DFT results

clean (100)-oriented TiN surface, reaction C2H3O2* + H2 → AcOH + H* at a full inhibitor layer of acetic acid (bound by AcOH → C2H3O2* + ½ H2; 5.6 per nm²), supercell area of 1.78 nm²; optB88-vdW//r2SCAN+rVV10 (remark: r2SCAN+rVV10 missed its lab check on layers' densities and losses); ΔE_rxn (separated reactants → adsorbed products): 1.09 eV; reaction energy from the separated reactants to the separated products: 2.93 eV; by-product desorption energy: 1.84 eV
amorphous HfO2 with 6.7 OH per nm², carrying the product of O-H* + Ru(C6H6)(chd) → O-Ru(C6H6)(chd·H)*, reaction Ru(C6H6)(chd·H)* + H2 → RuH(C6H6)(chd·H)* + H* (with that H on an atom that held the fragment), 1.19 nm² cell; rev-vdW-DF2//r2SCAN+rVV10 (remark: not checked against measurements; one patch of a glass that a learned potential made); ΔE_rxn (separated reactants → adsorbed products): 0.54 eV
α-cristobalite SiO₂(101) (Si-H coverage 4.9 nm⁻²), reaction Si-H* + Hf(MeCp)2Me(OMe) → Si-OMe* + HfH(MeCp)2Me (Hf(MeCp)2Me(OMe) = methoxo(methyl)bis(methylcyclopentadienyl)hafnium), supercell area of 1.63 nm²; ωB97M-V//r2SCAN+rVV10 (remark: not checked against measurements); ΔE_rxn (separated reactants → adsorbed products): -0.45 eV; reaction energy from the separated reactants to the separated products: 0.21 eV; by-product desorption energy: 0.65 eV
0.50 ML O/W(110) in the (2×1) phase (3-fold hollow sites), reaction HfCl4 → HfCl3* + Cl* at a full inhibitor layer of aniline (bound by aniline → C6H6N* + ½ H2; 3.5 per nm²), supercell area of 1.70 nm²; optB88-vdW//r2SCAN+rVV10 (remark: not checked against measurements); ΔE_rxn (separated reactants → adsorbed products): 0.68 eV
Si(100)-(2×1), with one Cl on each dimer atom, reaction Hf(MeCp)2Me(OMe) → HfC13H17O(Cl)* + CH3* (in which the surface's Si-Cl bond parts, with what it took from the surface in brackets; Hf(MeCp)2Me(OMe) = methoxo(methyl)bis(methylcyclopentadienyl)hafnium), 1.18 nm² cell; rev-vdW-DF2//r2SCAN+rVV10 (remark: not checked against measurements; a product has no bond to the surface, and might desorb); ΔE_rxn (separated reactants → adsorbed products): -1.73 eV
bare (0001) face of ruthenium, reaction [C3H3N2]* + Ru(tmm)(CO)3 → [C3H3N2]Ru(tmm)(CO)2* + CO (Ru(tmm)(CO)3 = tricarbonyl(trimethylenemethane)ruthenium) at a full inhibitor layer of imidazole (bound by imidazole → C3H3N2* + ½ H2; 4.4 per nm²), supercell area of 1.57 nm²; rev-vdW-DF2//r2SCAN+rVV10 (remark: not checked against measurements); ΔE_rxn (separated reactants → adsorbed products): 0.27 eV
bare (110) face of molybdenum, reaction HfCp2Me2 → Hf(C5H5)2Me* + Me* (HfCp2Me2 = bis(cyclopentadienyl)dimethylhafnium), supercell area of 1.12 nm²; r2SCAN+rVV10 (remark: not checked against measurements; other bonds change too); ΔE_rxn (separated reactants → adsorbed products): -2.35 eV
bare Cu(111), reaction Co(CO)3(NO) → Co(CO)3* + NO* at a full inhibitor layer of aniline (bound by aniline → C6H6N* + ½ H2; 5.4 per nm²), less one molecule per cell,, 1.48 nm² cell; rev-vdW-DF2//r2SCAN+rVV10 (remark: not checked against measurements); ΔE_rxn (separated reactants → adsorbed products): 1.50 eV